| Compound | System | Method | Remark | Result |
|---|---|---|---|---|
| (2×1)-reconstructed Si(100) surface with each dimer atom capped by a single F | etch step (*Si)2(*SiF)SiF + CF2(g) → (*Si)2SiF-CF2-*SiF (CF2 inserting into the Si-Si dimer bond), cell area 1.18 nm² | HSE06-D3(BJ)//r²SCAN+rVV10 with a ωB97M-V cluster correction | r2SCAN+rVV10 missed its lab check on barriers; a barrierless path may exist | activation barrier (from the adsorbed state) 0.34 eV; transition-state energy (relative to the separated reactants) 0.05 eV; reverse barrier 2.51 eV; overall barrier (largest rise from any state to a later one) 0.34 eV |
| α-cristobalite SiO2(101) with an F coverage of 4.9 nm⁻² | ligand transfer F* + SiCl2(CH3)2 → Cl* + SiFCl(CH3)2, which hands Cl to a top Si atom (originally bonded to 3 O and 1 F), 1.63 nm² supercell | ωB97M-V//r²SCAN+rVV10 with a CCSD(T) cluster correction | r2SCAN+rVV10 missed its lab check on barriers | activation barrier (from the adsorbed state) 2.10 eV; transition-state energy (relative to the separated reactants) 1.68 eV; reverse barrier (from the adsorbed products) 1.92 eV; overall barrier (largest rise from any state to a later one, desorption included) 2.10 eV |